Task: estimate the optB88-vdW//rev-vdW-DF2 result for the Langmuir–Hinshelwood step H2O* + Cl* → HCl* + OH* on the (0001) surface of Ru precovered with 5.9 Cl per nm² (lateral cell area: 1.02 nm²) (remark: the same calculation in rev-vdW-DF2 missed its lab check on clean surfaces' barriers; the clean surface's value is doubtful).
Answer: ΔETS relative to the clean surface (gas-phase reference for both) 0.31 eV

Q: What does r2SCAN+rVV10//rev-vdW-DF2 give for CH3OH* → CH3O* + H* on acac-precovered Mo(110) (2.3 acac/nm²) (1.75 nm² cell, acac: acetylacetonate) (remark: the same calculation in rev-vdW-DF2 missed its lab check on clean surfaces' barriers; the layer has a lower arrangement that the search missed; the barrier may be too high, as the path starts above the reactants' lowest state; the clean surface's cell may differ in width)?
A: The ΔETS relative to the clean surface (gas-phase reference for both) is 0.21 eV.

Task: estimate the RPBE//rev-vdW-DF2 result for the reaction Rh(acac)(cod)* → Rh(acac)* + cod* on Rh(111) precovered with 5.7 CO per nm² (1.57 nm² cell, acac: acetylacetonate, cod: 1,5-cyclooctadiene) (remark: the clean surface's value is doubtful; only an estimate, as no saddle converged; it binds differently on the clean surface).
Answer: ΔETS relative to the clean surface (gas-phase reference for both) 1.31 eV